DFT results

According to LAK on r2SCAN geometries, an In atom (bonded to 6 O; 2.68 Å from the defect) at interstitial H (charge -1; as a hydroxyl; nearest metals Zn at 2.2 Å, Zn at 2.3 Å, Ga at 2.4 Å, In at 2.7 Å and In at 3.0 Å) in InGaZnO4 (amorphous) (remark: such values missed their lab check, which had only other elements; a learned potential made the glass; it may ionize in a larger cell; metals trap two of the electrons, and in HSE06 such forms are almost never as stable as charge +1; includes a lasting rearrangement of the glass) has a quadrupole coupling C_Q of ¹¹⁵In of -222 MHz.
According to RPBE//r2SCAN+rVV10, the etch step (*O)2SiF2 + COF2(g) → (*O)SiF3 + *OCOF (COF2 breaking the Si-O back bond) on α-quartz SiO2(0001) with 9.7 geminal silanols per nm² (1.44 nm² cell) (remark: not checked against measurements; other bonds change too) has a reaction energy (from the separated reactants to the product, at the best site found) of 1.46 eV.